Computed values

AlSbO4 [C2221], at 1.5 GPa / WC (remark: doubtful: it includes the strain energy of another functional's geometry) / enthalpy with the P3121 phase taken as zero: 24.02 meV per atom